Calculations on tetragonal NbCrO4 [No. 109] with PBE yield a maximum site-projected spin moment of 2.327 μ_B.